Calculations on Li2MgZrO4 (I-4m2) with r²SCAN+rVV10 yield a mean atomic volume of 9.8 Å3/atom.